## Ag2InAlSe4 (I-4)
DFT (r2SCAN) results
formation energy: -0.64 eV per atom

## Nb (Fddd), biaxially strained by +1.5% in the (010) plane
DFT (r2SCAN) results
electronic density of states near the Fermi level (within about 0.2 eV): 1.083 states/eV per atom
average Fermi velocity: 5.567 10⁵ m/s
avg. in-plane stress (+ = tension): 2.767 GPa

## Mg2Al2Te4Se (P-3m1), +1% uniaxial strain along [1-100], other dimensions held
r2SCAN+rVV10 results
strain energy per atom: 0.669 meV per atom
longitudinal stress in uniaxial tension (+) or compression (−): 0.751 GPa

## alpha-Sb₂Te₃, under uniaxial strain of -0.8% in the [11̄00] direction
r2SCAN+rVV10 results
strain energy per atom: 0.396 meV per atom
longitudinal stress in uniaxial tension (+) or compression (−): -0.459 GPa